IrTi2HfSi4 (space group Pm)
functional: r2SCAN meta-GGA
length of lattice vector a: 4.986 angstrom
lattice constant b: 3.777 angstrom
c lattice constant: 6.356 angstrom
theoretical density: 8.032 g/cc
mean nearest-neighbour (NN) spacing: 2.497 angstrom
interaxial angle β in the conventional cell: 91.48 degrees